Simulation summary

Crystal & Symmetry & Case & Functional & Remark & Formation energy of Ga_Ni minus that of this configuration, Si-rich limit [eV] & Stabilization energy relative to an Ga interstitial, Si-rich chemical-potential limit [eV] \\
\hline
orthorhombic nickel silicide (NiSi) & Pnma & Ga substitutional on Si, MnP structure, 96-atom host supercell & DFT (r2SCAN) & not checked against measurements & 1.83 & 3.31 \\